First-principles data

Compound & Space group & Method & Result \\
\hline
orthorhombic Pd$_{5}$Ca$_{4}$P$_{5}$ & Cmcm & DFT-r2SCAN & states at the Fermi level per eV per atom of its element (Ca 3d) 0.20; states at the Fermi level per eV per atom of its element (Pd 4d) 0.29; states at the Fermi level per eV per atom of its element (P 3p) 0.42 \\
orthorhombic Sn$_{2}$In$_{3}$Ni$_{5}$ & Cmcm & DFT-r2SCAN & states at the Fermi level per eV per atom of its element (Ni 3d) 0.49; states at the Fermi level per eV per atom of its element (In 5s) 0.041; states at the Fermi level per eV per atom of its element (In 5p) 0.21; states at the Fermi level per eV per atom of its element (Sn 5s) 0.039; states at the Fermi level per eV per atom of its element (Sn 5p) 0.24 \\
orthorhombic Zn$_{3}$Rh$_{2}$Sr & Cmcm & DFT-r2SCAN & states at the Fermi level per eV per atom of its element (Sr 4d) 0.42; states at the Fermi level per eV per atom of its element (Rh 4d) 0.41; states at the Fermi level per eV per atom of its element (Zn 3d) 0.012 \\
orthorhombic Pd$_{2}$BaSb & Pmmn & r2SCAN+rVV10 & states at the Fermi level per eV per atom of its element (Ba 5d) 0.44; states at the Fermi level per eV per atom of its element (Pd 4d) 0.28; states at the Fermi level per eV per atom of its element (Sb 5s) 0.025; states at the Fermi level per eV per atom of its element (Sb 5p) 0.50 \\
orthorhombic AlNi$_{2}$Sc$_{2}$ & Immm & DFT-r2SCAN & states at the Fermi level per eV per atom of its element (Sc 3d) 0.61; states at the Fermi level per eV per atom of its element (Ni 3d) 0.41; states at the Fermi level per eV per atom of its element (Al 3p) 0.61 \\
cubic SnGa$_{3}$ & Fm$\bar{3}$m & DFT-r2SCAN & states at the Fermi level per eV per atom of its element (Ga 4s) 0.11; states at the Fermi level per eV per atom of its element (Ga 4p) 0.35; states at the Fermi level per eV per atom of its element (Sn 5s) 0.10; states at the Fermi level per eV per atom of its element (Sn 5p) 0.31 \\
hexagonal Zn$_{4}$Sc$_{3}$Ge$_{2}$ & P$\bar{6}$2m & DFT-r2SCAN & states at the Fermi level per eV per atom of its element (Sc 3d) 0.81; states at the Fermi level per eV per atom of its element (Zn 3d) 0.011; states at the Fermi level per eV per atom of its element (Ge 4s) 0.010; states at the Fermi level per eV per atom of its element (Ge 4p) 0.13 \\
hexagonal CoScAs & P$\bar{6}$2m & DFT-r2SCAN & states at the Fermi level per eV per atom of its element (Sc 3d) 0.22; states at the Fermi level per eV per atom of its element (Co 3d) 0.18; states at the Fermi level per eV per atom of its element (As 4s) 0.003; states at the Fermi level per eV per atom of its element (As 4p) 0.044 \\
orthorhombic Ir$_{2}$RhLaB$_{2}$ & Cmmm & DFT-r2SCAN & states at the Fermi level per eV per atom of its element (La 5d) 0.20; states at the Fermi level per eV per atom of its element (La 4f) 0.061; states at the Fermi level per eV per atom of its element (Rh 4d) 0.41; states at the Fermi level per eV per atom of its element (Ir 5d) 0.43; states at the Fermi level per eV per atom of its element (B 2p) 0.19 \\
tetragonal PtFe$_{2}$Ge & P4/mmm & DFT-r2SCAN & states at the Fermi level per eV per atom of its element (Fe 3d) 0.67; states at the Fermi level per eV per atom of its element (Pt 5d) 0.39; states at the Fermi level per eV per atom of its element (Ge 4s) 0.049; states at the Fermi level per eV per atom of its element (Ge 4p) 0.35 \\
rhombohedral CuRh$_{4}$Ge$_{2}$ & R$\bar{3}$m & DFT-r2SCAN & states at the Fermi level per eV per atom of its element (Rh 4d) 0.57; states at the Fermi level per eV per atom of its element (Cu 3d) 0.31; states at the Fermi level per eV per atom of its element (Ge 4s) 0.036; states at the Fermi level per eV per atom of its element (Ge 4p) 0.14 \\
MgInGaSn & F-43m & DFT-r2SCAN & states at the Fermi level per eV per atom of its element (In 5s) 0.071; states at the Fermi level per eV per atom of its element (In 5p) 0.36; states at the Fermi level per eV per atom of its element (Ga 4s) 0.085; states at the Fermi level per eV per atom of its element (Ga 4p) 0.17; states at the Fermi level per eV per atom of its element (Sn 5s) 0.046; states at the Fermi level per eV per atom of its element (Sn 5p) 0.28 \\